Simulation summary

Compound, Method, Remark, Adsorption energy from the free atom (negative if bound) [eV]
single Cu atom adsorbed on a pseudomorphic Ag bilayer on Ru(0001), PBEsol, "the same calculation in r2SCAN+rVV10 missed its lab check on metal adatoms; a lower site may have been missed; the adatom is metastable, as it's lower once it enters or rearranges the surface; the added element's arrangement is assumed", -2.713